Computed values

Task: estimate the optB88-vdW on rev-vdW-DF2 geometries result for an ordered monolayer of the carboxylic acid C12H25NO2 (R-COOH → RCOO* + ½ H2, R = 11-aminoundecyl) on pristine Ni(111) (5.5 molecules per nm², 2 per cell) (remark: not checked against measurements; uncertain by about 0.2 μB).
Answer: spin moment change Δm_s of the FM slab on coating 0.1 μB per molecule